Calculated properties

Calculations on a (11-20) slab of Au2 Bi2 In1 Sb1 (about 9 Å thick (on the ordered crystal's own axes), with Al for the outermost In) with PBEsol yield a density of states within about 0.2 eV of the Fermi level of 0.458 states/eV per atom.
Calculations on Al2 Ga1 In1 P2 Sb2 in Cm with r2SCAN yield a mean electron effective mass of 0.22 m_e.
Calculations on an Al-for-Zn substitution (Al(Zn)) in Ba1 Pt1 Zn1 in P63/mmc (6.25% Al) with LDA yield a density of states within about 0.4 eV of the Fermi level of 0.413 states/eV per atom.
With r2SCAN+D3(BJ)-ATM+SOC, we obtain for a neutral Pd antisite on the Al site (Pd(Al)) in Al2 Bi1 Pd9 in P4/mmm (48-atom cell, from the pure elements) (remark: doubtful: it includes the strain energy of another functional's geometry) a formation energy of 2.46 eV.
Calculations on a neutral Ga-on-Al antisite in Ga4AlAs5 in I-4m2 (50-atom cell) with SG4 yield a computed widest gap near the Fermi level of 0.646 eV and a computed gap between filled and empty levels of 0.646 eV. Experiment gives Al0.2Ga0.8As (alloy, F-43m) a band gap of 1.7 eV (film, host layers of quantum well solar cell).
With HSE06, we obtain for a neutral Ru vacancy in RuRh2 in I4/mmm (27-atom cell, Ru-rich) (remark: doubtful: it includes the strain energy of another functional's geometry) a formation energy of 2.67 eV.
Calculations on Cl6 Fr2 Si1 in Fm-3m with r2SCAN yield a computed widest gap near the Fermi level of 3.906 eV and a computed gap between filled and empty levels of 3.906 eV.
Calculations on a neutral Zn vacancy (site 3 of 4) in Mg2CdZn4O7 in R3m (42-atom cell) with r2SCAN yield a mean outward shift of the defect site's first shell of neighbours of 0.238 Å and a largest shift of a host atom of 0.258 Å.
With r2SCAN, we obtain for the (110) face of C1 Ge1 Si2 in Fmm2 (9.7 Å film) an ionization energy of 4.95 eV.
With HSE06, we obtain for As1 P2 Se6 Tl1 in P21 a mean distance from Tl to its 12 nearest neighbours of 3.714 Å.
With r2SCAN, we obtain for the (10-11) face of Ag6 Pd7 in R-3m (13.3 Å film) a computed band gap of 0.00 eV.
Calculations on Hf2 Nb1 Si8 Ti1 in C222 with BEEF-vdW yield a density of states within about 0.4 eV of the Fermi level of 0.275 states/eV per atom.
Calculations on a neutral Gd-site vacancy (V(Gd)) (site 2 of 2) in Al1 Gd3 O6 in Cmc21 (40-atom cell) with r2SCAN yield a net spin moment of the cell of 74 μB and a largest spin moment on one atom of 6.905 μB.
With optB88-vdW, we obtain for Hf2CSb in R-3m a density of states within about 0.4 eV of the Fermi level of 0.534 states/eV per atom.
With LDA, we obtain for the (010) face of Ag1 Ca2 Cu2 in C2/c (8.4 Å film) a density of states within about 0.2 eV of the Fermi level of 0.518 states/eV per atom.
Calculations on the (100) face of calcium orthostannate (Ca2SnO4) in Pbam (5.7 Å film) with SG4 yield an electron affinity of 3.34 eV.
With HSE06, we obtain for a P-for-O substitution (P(O)) (6-fold site) in LTO lanthanum cuprate (1 in 16) a density of states within about 0.4 eV of the Fermi level of 0.113 states/eV per atom.
Calculations on a neutral W antisite on the Mo site (W(Mo)) in a sheet of Mo1 Se2 Te2 W1 (36-atom cell) with TM yield an ionization energy of 4.96 eV.
Calculations on a 2D sheet of Hf1 Pt1 Se6 Sn1 in R3 (1 layer) with r2SCAN+D3(BJ) yield a cleavage energy of 0.32 J/m2.
With HSE06, we obtain for Ca8BiSbTe4Br2 in C222 (remark: doubtful) a mean electron effective mass of 0.34 m_e.
Calculations on a Cl-for-Br substitution (Cl(Br)) (site 1 of 6) in Br6 Ga1 Rb1 in P1 (8.33% Cl) with LDA yield a computed widest gap near the Fermi level of 2.081 eV and a computed gap between filled and empty levels of 2.081 eV.
Calculations on the (110) surface of LaNi2GeSb in P4/nmm (4.3 Å film) with r2SCAN yield a surface energy of 1.10 J/m2.
With HISS+SOC, we obtain for the (010) face of Cs1 F1 H2 Na2 in Immm (11.5 Å film) a computed band gap of 4.20 eV.
Calculations on the (110) face of Ge2 Zn2 Zr1 in Cmcm (11.2 Å film) with r2SCAN yield a surface energy of 1.33 J/m2.